We ran PBE on Y3Ni13B2 [P6/mmm] and found that its energy of formation is -0.43 eV per atom.

When LiNiAl₂ [Fm3̄m] is calculated with PBEsol, the energy of formation is -0.48 eV per atom.